compound & symmetry & theory & result \\
\hline
Pd$_{4}$Be$_{7}$Si & P$\bar{3}$m1, trigonal & r²SCAN & E$_{f}$ -0.40 eV atom⁻¹ \\
BiCu$_{4}$Ti$_{2}$TaO$_{12}$ & P1, triclinic & r2SCAN+U & shear modulus G 78 GPa; tensile modulus 204 GPa \\
BaLa$_{3}$LuSi$_{3}$O$_{13}$(010) surface & P2$_{1}$, monoclinic & r²SCAN & E$_{surf}$ 0.82 J/m^2 \\
BaMgPt$_{2}$O$_{6}$ & Pnma, orthorhombic & r²SCAN & E$_{f}$ -1.59 eV atom⁻¹ \\